Simulation summary

aluminum nitride (AlN) [R3m, #160] by LDA -> energy relative to wurtzite 12.59 meV/atom
gallium(III) nitride (GaN) [P63/mmc, #194] by GFN1-xTB (tight binding) -> energy relative to wurtzite 430.2 meV/atom